Simulation summary

## cubic SrTiO3(100) with a cubic TiN(100) overlayer
r2SCAN+rVV10 results
shortest distance across: 2.00 Å
interface dipole: -1.09 eV